Computed values

Task: estimate the r²SCAN+DMFT at 600 K with a fixed double counting, paramagnetic result for HfMnB4 [Pbam] (double counting: fixed, bands: r2scan, kelvin: 600).
Answer: band gap of the paramagnetic state from DMFT 0.0 eV and m*/m$_{band}$ (DMFT) 1.26